r²SCAN+rVV10 predicts that a surface N atom (bonded to 4 Ga; 2.5 Å below the surface's top heavy atom; one of 12 alike) of GaN(0001), with OH on three in four of the top Ga atoms and H2O on the rest (remark: the slab has an unscreened polarization field; the surface is metastable, as it has a lower form) has a shortest bond length N-Ga of 1.92 Å and a longest bond length N-Ga of 1.95 Å.